{"formula": "reaction Si2Cl6* → 2 SiCl3* on Ni/Si-terminated NiSi(111) precovered with 1.9 acac per nm²", "case": "1.54 nm² cell, acac: acetylacetonate", "xc": "r2SCAN+rVV10//rev-vdW-DF2", "remark": "the same calculation in rev-vdW-DF2 missed its lab check on clean surfaces' barriers; DFT didn't follow the whole path; the clean surface's cell may differ in width; the clean surface's value is doubtful; further bonds break past the saddle; it binds differently on the clean surface", "ΔETS relative to the clean surface (gas-phase reference for both) [eV]": 0.49}
{"formula": "reaction Ru(Me-amd)2(CO)2* → Ru(CH3NC(CH3)NCH2)(Me-amd)(CO)2* + H* on Ru(10-15) precovered with 5.9 Al per nm²", "case": "1.69 nm² cell, Me-amd: N,N'-dimethylacetamidinate", "xc": "r2SCAN+rVV10//rev-vdW-DF2", "remark": "the same calculation in rev-vdW-DF2 missed its lab check on clean surfaces' barriers; it binds differently on the clean surface", "ΔETS relative to the clean surface (gas-phase reference for both) [eV]": 1.77}
{"formula": "the reaction Mo(CH2CHCH2)Cp(CO)2* → Mo(CH2CCH2)Cp(CO)2* + H* on Mo(321) precovered with 6.6 CO per nm²", "case": "1.67 nm² cell", "xc": "r2SCAN+rVV10//rev-vdW-DF2", "remark": "the same calculation in rev-vdW-DF2 missed its lab check on clean surfaces' barriers; the barrier may be far too high, as the path may not begin at the reactant's lowest pose; the clean surface was searched harder than the layer", "ΔETS relative to the clean surface (gas-phase reference for both) [eV]": 2.17}
{"formula": "N transfer from adsorbed N₂O to the surface, leaving adsorbed NO, on Rh(111) already bearing 1.9 MeCp ligands per square nanometer", "case": "supercell area of 1.57 nm²", "xc": "RPBE//rev-vdW-DF2", "remark": "the clean surface's cell may differ in width", "ΔETS relative to the clean surface (gas-phase reference for both) [eV]": 0.13}
{"formula": "SiHCl₃* → SiHCl₂* + Cl* on C54-TiSi₂(111), Si-terminated, 10.3 Cl nm⁻² precoverage", "case": "supercell area of 1.36 nm²", "xc": "optB88-vdW//rev-vdW-DF2", "remark": "the same calculation in rev-vdW-DF2 missed its lab check on clean surfaces' barriers; the layer has a lower arrangement that the search missed; the surface itself rearranges; counts from the reactant's rearranged layer; the top may be too high, as its layer is in a higher form than the reactant's; may include a further rebuilding of the surface; the clean surface's value is doubtful", "ΔETS relative to the clean surface (gas-phase reference for both) [eV]": 1.52}
{"formula": "the reaction Ir(acac)(CO)2* → Ir(CH3C(O)CC(CH3)O)(CO)2* + H* on Ir(111) precovered with 5.6 NH per nm²", "case": "1.61 nm² cell, acac: acetylacetonate", "xc": "r2SCAN+rVV10//rev-vdW-DF2", "remark": "the same calculation in rev-vdW-DF2 missed its lab check on clean surfaces' barriers; the layer has a lower arrangement that the search missed; the barrier may be far too high, as the path may not begin at the reactant's lowest pose; the layer rearranges into a higher form than its reference, and a lower one may exist; the search may have missed a lower arrangement of the layer; it binds differently on the clean surface", "ΔETS relative to the clean surface (gas-phase reference for both) [eV]": 0.81}